## P substituting for Si in atomic layer 1 (site 3, coordinated by 2 Ti, 1 Ge and 2 Si) in sample 1 of an amorphous Ti0.62(Si,Ge)0.38 contact on Si0.5Ge0.5
DFT-r2SCAN results
extra volume due to the impurity atom: -1.94 Å³
residual energy after dopant removal: -6e-05 eV
absolute residual ΔV after dopant removal: 0.022 Å³